Formula & Symmetry & System & Theory & Remark & On-site force constant of Ba (softest direction) [eV/Å²] & On-site force constant of Ba (intermediate direction) [eV/Å²] & On-site force constant of Ba (stiffest direction) [eV/Å²] \\
\hline
4H-SiC & P63mc & Ba on C's site, 4H polytype, hexagonal (h) C site, charge +2, 2 unpaired electrons & hybrid DFT (HSE06) & from a small supercell, whose images affect the defect strongly & 9.9 & 10.0 & 10.5 \\